DFT results

r2SCAN gives the complex formed by oxygen substituting for carbon and hydrogen at an interstitial site (O(C)–H(i)) in 4H-SiC (P63mc, No. 186) (on the hexagonal site of C, net spin 0 μB at charge +3 and 1 μB at charge +2) (remark: one charge is never the lowest (negative U); the pair isn't bound at some charges; such values missed their lab check) a structural relaxation energy of the q = +3 state from the atomic positions of the q = +2 state of 0.91 eV and a structural relaxation energy of the q = +2 state from the atomic positions of the q = +3 state of 0.70 eV.

HISS gives a vacancy of Ga in zinc-blende GaSb (F-43m) (net spin 2 μB at charge -1 and 1 μB at charge -2) (remark: the spin is unsure; such values missed their lab check) a structural relaxation energy of the q = -1 state from the atomic positions of the q = -2 state of 0.10 eV, a SHR in charge state -1, from the geometry of charge state -2 of 11, a 1D effective phonon energy ħΩ, charge -1, -1/-2 CCD of 8 meV, a structural relaxation energy of the q = -2 state from the atomic positions of the q = -1 state of 0.13 eV, a SHR in charge state -2, from the geometry of charge state -1 of 13 and a 1D effective phonon energy ħΩ, charge -2, -1/-2 CCD of 10 meV.